Within r2SCAN meta-GGA, YbBO3 [R-3c] is found to have a valence-band hole effective mass within the ab plane of 2.4 m_e and a hole effective mass along the c axis of 3.9 m_e.
Within r2SCAN+rVV10, Ag2MgSnTe4 [I-42m] is found to have a valence-band hole effective mass within the ab plane of 0.48 m_e and a hole effective mass along the c axis of 0.61 m_e.
Within r2SCAN meta-GGA, Ce3WN6 [Cmc21, orthorhombic] is found to have a hole effective mass along the c axis of 1.4 m_e, a m_h* (∥ b) of 4.3 m_e and a hole mass along the a-axis of 9.8 m_e.
MgSnTeO6 [P-31c, trigonal] was studied in r2SCAN meta-GGA, where its valence-band hole effective mass within the ab plane equals 16 m_e and its hole effective mass along the c axis equals 3.1 m_e.
Within r2SCAN meta-GGA, Ba3BP3O12 [Ibca, orthorhombic] is found to have a m_h* (∥ b) of 5.1 m_e and a hole mass along the a-axis of 23 m_e.
Within r2SCAN meta-GGA, CsGaH4 [Pnma, orthorhombic] is found to have a hole mass along the a-axis of 2.6 m_e, a m_h* (∥ b) of 4.0 m_e and a hole effective mass along the c axis of 6.6 m_e.
Within r2SCAN+rVV10, SiS2-type BeCl2 is found to have a hole mass along the a-axis of 2.5 m_e, a hole effective mass along the c axis of 2.6 m_e and a m_h* (∥ b) of 30 m_e.
K3PuNb2O9 [P-3m1, trigonal] was studied in r2SCAN meta-GGA, where its valence-band hole effective mass within the ab plane equals 4.4 m_e and its hole effective mass along the c axis equals 13 m_e.
SrDyAgSe3 [P21/m, monoclinic] was studied in r2SCAN+rVV10, where its m_h* (∥ b) equals 0.33 m_e, its effective mass of holes at 5° to the bc-plane normal equals 2.1 m_e and its hole band mass in a direction inclined at 5° to [001] equals 8.4 m_e.
KSc(C2O4)2·2H2O [P6222] was studied in r2SCAN+rVV10, where its valence-band hole effective mass within the ab plane equals 10 m_e and its hole effective mass along the c axis equals 21 m_e.
Within r2SCAN meta-GGA, Rb3Ho2TmO6 [C2/m] is found to have a hole mass along the a-axis of 1.9 m_e, a m_h* (∥ b) of 2.0 m_e and an effective mass of holes along c* of 3.5 m_e.
Within r2SCAN meta-GGA, BaAg2RuF8 [P2/m, monoclinic] is found to have a hole band mass in a direction inclined at 2° to [001] of 18 m_e.
Dy2O2S [P-3m1] was studied in r2SCAN meta-GGA, where its valence-band hole effective mass within the ab plane equals 0.78 m_e and its hole effective mass along the c axis equals 5.0 m_e.
Within r2SCAN+U, Ba2Fe2As4O11 [I4/mcm, tetragonal] is found to have a valence-band hole effective mass within the ab plane of 12 m_e and a hole effective mass along the c axis of 0.81 m_e.
Within r2SCAN+U+rVV10, Cu3NiBr8 [C2/m, monoclinic] is found to have a hole effective mass along the c axis of 2.1 m_e, a m_h* (∥ b) of 2.5 m_e and an effective mass of holes normal to the (100) plane of 25 m_e.
Within r2SCAN+U, Mn4OF8 [Cc, monoclinic] is found to have a hole effective mass along [101] of 8.9 m_e and a m_h* (∥ b) of 23 m_e.
Within r2SCAN+rVV10, C2H8I2N4S2 [C2/c, monoclinic] is found to have a hole band mass in a direction inclined at 9° to [001] of 0.93 m_e, a m_h* (∥ b) of 2.9 m_e and an effective mass of holes at 9° to the bc-plane normal of 6.4 m_e.
Within r2SCAN+rVV10, C7H6BFO2 [P-1, triclinic] is found to have an effective mass of holes at 3° to the a-axis of 1.3 m_e, an effective hole mass along a direction 14 degrees from the crystallographic b axis of 11 m_e and a hole effective mass at 7° from the normal to the ab plane of 15 m_e.
Within r2SCAN+rVV10, CsRbSnSe2S [C2/m, monoclinic] is found to have a m_h* (∥ b) of 0.87 m_e, a hole effective mass at 9° from the normal to the ab plane of 3.6 m_e and an effective mass of holes at 9° to the a-axis of 14 m_e.
Rb3BaPu2O9 [Cm] was studied in r2SCAN meta-GGA, where its m_h* (∥ b) equals 8.6 m_e.
Within r2SCAN meta-GGA, CaCu2O3 [Cmmm] is found to have a hole mass along the a-axis of 0.57 m_e and a m_h* (∥ b) of 1.4 m_e.
CaAl2(NH2)8 [Pc, monoclinic] was studied in r2SCAN+rVV10, where its hole mass along the a-axis equals 1.4 m_e, its m_h* (∥ b) equals 31 m_e and its hole effective mass along the c axis equals 44 m_e.
FrAgF4 [Immm, orthorhombic] was studied in r2SCAN meta-GGA, where its hole mass along the a-axis equals 2.3 m_e and its m_h* (∥ b) equals 2.6 m_e.
Within r2SCAN meta-GGA, monoclinic LaTaO4 [P21/c] is found to have a hole effective mass at 20° from the normal to the ab plane of 3.0 m_e, a m_h* (∥ b) of 3.4 m_e and an effective mass of holes at 20° to the a-axis of 4.4 m_e.